First-principles data

compound, symmetry, functional, result
TaVB4, "Immm, orthorhombic", r2SCAN, (ρλ)_max (worst transport axis) 15.3 ×10⁻¹⁶ Ω m²
Sr5CaZn6, "Cmmm, orthorhombic", r2SCAN, "CIE 1976 lightness 83; CIELAB a* -1; CIELAB b* (+ yellow, − blue) 0.00; CIELAB chroma C* 1"
Cs2KYAs2, "Ibam, orthorhombic", r²SCAN+rVV10, calculated bandgap 1.63 eV
C12H11NO7, "P-1, triclinic", r²SCAN+rVV10, average partial charge on carbon by Bader partitioning 0.44 e; average partial charge on hydrogen by Bader partitioning 0.10 e; average partial charge on oxygen by Bader partitioning -0.95 e; average partial charge on nitrogen by Bader partitioning 0.35 e
LaSn2Ge, "P4/mmm, tetragonal", r2SCAN, La 5d PDOS per atom integrated over occupied states 2.4; EF-referenced center of mass of the occupied La 5d partial DOS -3.06 eV; La 4f PDOS per atom integrated over occupied states 0.2; EF-referenced center of mass of the occupied La 4f partial DOS -1.23 eV; Sn 5s PDOS per atom integrated over occupied states 1.5; EF-referenced center of mass of the occupied Sn 5s partial DOS -7.09 eV
MnIn2Br6Cl2, "C2/m, monoclinic", r²SCAN+U+rVV10, shortest In–Cl bond length 2.42 Å; shortest In–Br bond length 2.46 Å; shortest Mn–Cl bond length 2.57 Å
YZnInTe3, "Cmcm, orthorhombic", HSE06, calculated bandgap 1.43 eV
ScNiBN, "P4/nmm, tetragonal", r2SCAN, modulus of rigidity (G) 115 GPa; Young's modulus (Y) 293 GPa; Poisson's ratio ν 0.27; calculated density 5.32 g/cm^3; bulk modulus of elasticity 211 GPa; A^U 0.40